r2SCAN+rVV10 gives the etch step (*O)3Si(OH) + HF(g) → (*O)3SiF + H2O(g) (HF replacing OH, with a neighbouring group of the surface as the proton's relay) on a-SiO₂, surface OH number density = 4.1 per nm² (site with one Si atom initially bonded to four O atoms (1.59, 1.61, 1.64, 1.65 Å), 1.45 nm² surface cell) (remark: one patch of a glass that a learned potential made; one site of one small amorphous model; the surface is metastable, as it has a lower form) a zero-point energy correction to the activation barrier, relative to the adsorbed state of -0.03 eV, a change in zero-point energy from the separated reactants to the transition state of 0.04 eV, a ΔZPE_ads (before reaction) of 0.07 eV and a difference in zero-point vibrational energy between the separated products and the separated reactants of -0.01 eV. r2SCAN+rVV10 predicts that the reaction H* + H* → H2(g) (recombinative desorption) at neighbouring atoms of two dimers in one row (Si-H and Si-H) on otherwise clean Si(001)-2×1 (2.36 nm² cell) (remark: a bare dimer is flat rather than buckled in some state; the reference surface relaxed to a lower form) has a ZPVE correction to the activation barrier of -0.10 eV and a ΔE_ZPE of the reaction, with the products at infinite separation of -0.16 eV.